Simulation summary

DFT-r2SCAN gives LuO6SbZr (P312, no. 149) a volume of 13 Å^3/atom.
SOGGA gives HgSTeZn (Pmm2, no. 25) a volume of 26 Å^3/atom.
MS1 gives CO2V6 (P-31m, no. 162) a calculated E_gap of 0.0 eV.
MACE-MPA-0 (machine-learned potential) gives CdSe2Te2Zn3 (Amm2, no. 38) a formation enthalpy of -0.6 eV atom⁻¹.